crystal & system & theory & remark & lowest of the three Ar vibrational frequencies with host atoms fixed [cm-1] & ν$_{2}$ of Ar (fixed host, ν$_{1}$ ≤ ν$_{2}$ ≤ ν$_{3}$) [cm-1] & Ar vib. freq. (highest of 3, fixed host) [cm-1] \\
\hline
one argon atom introduced into the amorphous Ta$_{4}$N$_{5}$ structure & in one cell, at the most stable site, with nearby atoms N 2.53, N 2.57, Ta 2.58, N 2.69, N 2.70, N 2.77, N 2.86, Ta 3.00, Ta 3.05, Ta 3.12 Å away & DFT (r2SCAN) & a learned potential made the glass & 173 & 223 & 302 \\